Li5BO4 in Pmmn, #59 / a learned potential, on a structure that the potential relaxed and DFT didn't / V_MLIP (MLIP-relaxed geometry, not DFT-relaxed) 7.84 Å³ per atom / MLIP formation energy (MLIP-relaxed structure, no DFT relaxation) -2.359 eV atom⁻¹ / MLIP energy above competing phases (MLIP-relaxed structure, no DFT relaxation) 45 meV atom⁻¹
Rb3TlH6 in P21/c, #14 / a learned potential, on a structure that the potential relaxed and DFT didn't / V_MLIP (MLIP-relaxed geometry, not DFT-relaxed) 19.12 Å³ per atom / MLIP formation energy (MLIP-relaxed structure, no DFT relaxation) 0.070 eV atom⁻¹ / MLIP energy above competing phases (MLIP-relaxed structure, no DFT relaxation) 214 meV atom⁻¹
CsCoOF in I212121 / a learned potential, on a structure that the potential relaxed and DFT didn't / V_MLIP (MLIP-relaxed geometry, not DFT-relaxed) 18.69 Å³ per atom / MLIP formation energy (MLIP-relaxed structure, no DFT relaxation) -1.821 eV atom⁻¹ / MLIP energy above competing phases (MLIP-relaxed structure, no DFT relaxation) 227 meV atom⁻¹
Li3SiBO5 in P21, #4 / a learned potential, on a structure that the potential relaxed and DFT didn't / V_MLIP (MLIP-relaxed geometry, not DFT-relaxed) 8.42 Å³ per atom / MLIP formation energy (MLIP-relaxed structure, no DFT relaxation) -2.768 eV atom⁻¹ / MLIP energy above competing phases (MLIP-relaxed structure, no DFT relaxation) 41 meV atom⁻¹
Mo3Mn3Be2B in P-62m, #189 / a learned potential, on a structure that the potential relaxed and DFT didn't / V_MLIP (MLIP-relaxed geometry, not DFT-relaxed) 10.92 Å³ per atom / MLIP formation energy (MLIP-relaxed structure, no DFT relaxation) -0.196 eV atom⁻¹ / MLIP energy above competing phases (MLIP-relaxed structure, no DFT relaxation) 36 meV atom⁻¹
Na3MgNbO5 in P-1, #2 / a learned potential, on a structure that the potential relaxed and DFT didn't / V_MLIP (MLIP-relaxed geometry, not DFT-relaxed) 11.20 Å³ per atom
LiY2SbO6 in R3, #146 / a learned potential, on a structure that the potential relaxed and DFT didn't / V_MLIP (MLIP-relaxed geometry, not DFT-relaxed) 12.47 Å³ per atom / MLIP formation energy (MLIP-relaxed structure, no DFT relaxation) -2.954 eV atom⁻¹ / MLIP energy above competing phases (MLIP-relaxed structure, no DFT relaxation) 86 meV atom⁻¹
Li10Cr5F24 in I41/a / a learned potential, on a structure that the potential relaxed and DFT didn't / V_MLIP (MLIP-relaxed geometry, not DFT-relaxed) 10.28 Å³ per atom / MLIP formation energy (MLIP-relaxed structure, no DFT relaxation) -3.037 eV atom⁻¹ / MLIP energy above competing phases (MLIP-relaxed structure, no DFT relaxation) 56 meV atom⁻¹
NaLi2WO3F3 in P21/m, #11 / a learned potential, on a structure that the potential relaxed and DFT didn't / V_MLIP (MLIP-relaxed geometry, not DFT-relaxed) 11.50 Å³ per atom / MLIP formation energy (MLIP-relaxed structure, no DFT relaxation) -2.736 eV atom⁻¹ / MLIP energy above competing phases (MLIP-relaxed structure, no DFT relaxation) 37 meV atom⁻¹
RbLi4AlO4 in I-4, #82 / a learned potential, on a structure that the potential relaxed and DFT didn't / V_MLIP (MLIP-relaxed geometry, not DFT-relaxed) 11.22 Å³ per atom / MLIP formation energy (MLIP-relaxed structure, no DFT relaxation) -2.328 eV atom⁻¹ / MLIP energy above competing phases (MLIP-relaxed structure, no DFT relaxation) 95 meV atom⁻¹
Mo6ReMn in R-3m, #166 / a learned potential, on a structure that the potential relaxed and DFT didn't / V_MLIP (MLIP-relaxed geometry, not DFT-relaxed) 15.08 Å³ per atom / MLIP formation energy (MLIP-relaxed structure, no DFT relaxation) 0.065 eV atom⁻¹ / MLIP energy above competing phases (MLIP-relaxed structure, no DFT relaxation) 70 meV atom⁻¹
magnesium fluorozirconate (MgZrF6) in Fm-3m, #225 / a learned potential, on a structure that the potential relaxed and DFT didn't / V_MLIP (MLIP-relaxed geometry, not DFT-relaxed) 15.64 Å³ per atom / MLIP formation energy (MLIP-relaxed structure, no DFT relaxation) -3.949 eV atom⁻¹ / MLIP energy above competing phases (MLIP-relaxed structure, no DFT relaxation) -3 meV atom⁻¹
Li4SiO4 in I-4 / a learned potential, on a structure that the potential relaxed and DFT didn't / V_MLIP (MLIP-relaxed geometry, not DFT-relaxed) 10.50 Å³ per atom / MLIP formation energy (MLIP-relaxed structure, no DFT relaxation) -2.535 eV atom⁻¹ / MLIP energy above competing phases (MLIP-relaxed structure, no DFT relaxation) 147 meV atom⁻¹ [experiment: Li4SiO4 (P21/m): formation enthalpy = -556.9 kcal/mol (298 K)]
ScIr2Sb in P63/mmc, #194 / a learned potential, on a structure that the potential relaxed and DFT didn't / V_MLIP (MLIP-relaxed geometry, not DFT-relaxed) 17.71 Å³ per atom / MLIP formation energy (MLIP-relaxed structure, no DFT relaxation) -0.592 eV atom⁻¹ / MLIP energy above competing phases (MLIP-relaxed structure, no DFT relaxation) 158 meV atom⁻¹
SrFeSn2O6 in P6322, #182 / a learned potential, on a structure that the potential relaxed and DFT didn't / V_MLIP (MLIP-relaxed geometry, not DFT-relaxed) 15.26 Å³ per atom / MLIP formation energy (MLIP-relaxed structure, no DFT relaxation) -2.057 eV atom⁻¹ / MLIP energy above competing phases (MLIP-relaxed structure, no DFT relaxation) 145 meV atom⁻¹
S3IBr in P-1, #2 / a learned potential, on a structure that the potential relaxed and DFT didn't / V_MLIP (MLIP-relaxed geometry, not DFT-relaxed) 29.48 Å³ per atom / MLIP formation energy (MLIP-relaxed structure, no DFT relaxation) -0.002 eV atom⁻¹ / MLIP energy above competing phases (MLIP-relaxed structure, no DFT relaxation) 20 meV atom⁻¹
Li3AsF6 in C2/m, #12 / a learned potential, on a structure that the potential relaxed and DFT didn't / V_MLIP (MLIP-relaxed geometry, not DFT-relaxed) 11.30 Å³ per atom / MLIP formation energy (MLIP-relaxed structure, no DFT relaxation) -2.789 eV atom⁻¹ / MLIP energy above competing phases (MLIP-relaxed structure, no DFT relaxation) 44 meV atom⁻¹
CsCuH2 in I4/mcm, #140 / a learned potential, on a structure that the potential relaxed and DFT didn't / V_MLIP (MLIP-relaxed geometry, not DFT-relaxed) 20.94 Å³ per atom / MLIP formation energy (MLIP-relaxed structure, no DFT relaxation) -0.067 eV atom⁻¹ / MLIP energy above competing phases (MLIP-relaxed structure, no DFT relaxation) 72 meV atom⁻¹
NaBiB2O6 in C2/m, #12 / a learned potential, on a structure that the potential relaxed and DFT didn't / V_MLIP (MLIP-relaxed geometry, not DFT-relaxed) 10.63 Å³ per atom / MLIP formation energy (MLIP-relaxed structure, no DFT relaxation) -1.791 eV atom⁻¹ / MLIP energy above competing phases (MLIP-relaxed structure, no DFT relaxation) 246 meV atom⁻¹
LiNb2N4 in Pmm2, #25 / a learned potential, on a structure that the potential relaxed and DFT didn't / V_MLIP (MLIP-relaxed geometry, not DFT-relaxed) 13.12 Å³ per atom / MLIP formation energy (MLIP-relaxed structure, no DFT relaxation) -0.514 eV atom⁻¹ / MLIP energy above competing phases (MLIP-relaxed structure, no DFT relaxation) 484 meV atom⁻¹
Sr2SiSe4 in Ama2, #40 / a learned potential, on a structure that the potential relaxed and DFT didn't / V_MLIP (MLIP-relaxed geometry, not DFT-relaxed) 27.83 Å³ per atom / MLIP formation energy (MLIP-relaxed structure, no DFT relaxation) -1.620 eV atom⁻¹ / MLIP energy above competing phases (MLIP-relaxed structure, no DFT relaxation) 6 meV atom⁻¹
Pb2TiReO6 in C2/m, #12 / a learned potential, on a structure that the potential relaxed and DFT didn't / V_MLIP (MLIP-relaxed geometry, not DFT-relaxed) 12.28 Å³ per atom / MLIP formation energy (MLIP-relaxed structure, no DFT relaxation) -1.863 eV atom⁻¹ / MLIP energy above competing phases (MLIP-relaxed structure, no DFT relaxation) 71 meV atom⁻¹
LiSrCrN3 in Cc, #9 / a learned potential, on a structure that the potential relaxed and DFT didn't / V_MLIP (MLIP-relaxed geometry, not DFT-relaxed) 12.88 Å³ per atom / MLIP formation energy (MLIP-relaxed structure, no DFT relaxation) -0.653 eV atom⁻¹ / MLIP energy above competing phases (MLIP-relaxed structure, no DFT relaxation) 102 meV atom⁻¹
Ni2MnMoO6 in R3, #146 / a learned potential, on a structure that the potential relaxed and DFT didn't / V_MLIP (MLIP-relaxed geometry, not DFT-relaxed) 10.41 Å³ per atom / MLIP formation energy (MLIP-relaxed structure, no DFT relaxation) -1.684 eV atom⁻¹ / MLIP energy above competing phases (MLIP-relaxed structure, no DFT relaxation) 80 meV atom⁻¹
CaFe2B6 in Immm, #71 / a learned potential, on a structure that the potential relaxed and DFT didn't / V_MLIP (MLIP-relaxed geometry, not DFT-relaxed) 8.83 Å³ per atom / MLIP formation energy (MLIP-relaxed structure, no DFT relaxation) -0.334 eV atom⁻¹ / MLIP energy above competing phases (MLIP-relaxed structure, no DFT relaxation) 27 meV atom⁻¹
RuRh3Ge4 in R3 / a learned potential, on a structure that the potential relaxed and DFT didn't / V_MLIP (MLIP-relaxed geometry, not DFT-relaxed) 14.10 Å³ per atom / MLIP formation energy (MLIP-relaxed structure, no DFT relaxation) -0.489 eV atom⁻¹ / MLIP energy above competing phases (MLIP-relaxed structure, no DFT relaxation) 45 meV atom⁻¹
CuFeF6 in P42nm / a learned potential, on a structure that the potential relaxed and DFT didn't / V_MLIP (MLIP-relaxed geometry, not DFT-relaxed) 11.53 Å³ per atom / MLIP formation energy (MLIP-relaxed structure, no DFT relaxation) -1.961 eV atom⁻¹ / MLIP energy above competing phases (MLIP-relaxed structure, no DFT relaxation) 29 meV atom⁻¹
K3NiOTe in P21, #4 / a learned potential, on a structure that the potential relaxed and DFT didn't / V_MLIP (MLIP-relaxed geometry, not DFT-relaxed) 29.74 Å³ per atom / MLIP formation energy (MLIP-relaxed structure, no DFT relaxation) -1.122 eV atom⁻¹ / MLIP energy above competing phases (MLIP-relaxed structure, no DFT relaxation) 33 meV atom⁻¹
Co2InAl4 in Cmcm, #63 / a learned potential, on a structure that the potential relaxed and DFT didn't / V_MLIP (MLIP-relaxed geometry, not DFT-relaxed) 14.50 Å³ per atom / MLIP formation energy (MLIP-relaxed structure, no DFT relaxation) -0.325 eV atom⁻¹ / MLIP energy above competing phases (MLIP-relaxed structure, no DFT relaxation) 84 meV atom⁻¹
Cs2CrO3 in Cmcm, #63 / a learned potential, on a structure that the potential relaxed and DFT didn't / V_MLIP (MLIP-relaxed geometry, not DFT-relaxed) 18.68 Å³ per atom / MLIP formation energy (MLIP-relaxed structure, no DFT relaxation) -1.904 eV atom⁻¹ / MLIP energy above competing phases (MLIP-relaxed structure, no DFT relaxation) 85 meV atom⁻¹
dipotassium dicarbonate (K2C2O5) in C2, #5 / a learned potential, on a structure that the potential relaxed and DFT didn't / V_MLIP (MLIP-relaxed geometry, not DFT-relaxed) 15.12 Å³ per atom / MLIP formation energy (MLIP-relaxed structure, no DFT relaxation) -1.831 eV atom⁻¹ / MLIP energy above competing phases (MLIP-relaxed structure, no DFT relaxation) -10 meV atom⁻¹
CsTlMnI4 in I222, #23 / a learned potential, on a structure that the potential relaxed and DFT didn't / V_MLIP (MLIP-relaxed geometry, not DFT-relaxed) 43.05 Å³ per atom / MLIP formation energy (MLIP-relaxed structure, no DFT relaxation) -1.043 eV atom⁻¹ / MLIP energy above competing phases (MLIP-relaxed structure, no DFT relaxation) 52 meV atom⁻¹